With r2SCAN+rVV10, we obtain for SiH(NMe2)3 adsorbed on Ge(100)-(2×1), with one Cl on each dimer atom (molecular adsorbate, areal density 0.78 nm⁻²) (remark: the gap nearly closes, so it's sensitive to the cell and method) a shortest nonbonded distance from adsorbate N to surface Cl of 3.10 Å and a largest change in Si-N bond length on adsorption of 0.013 Å.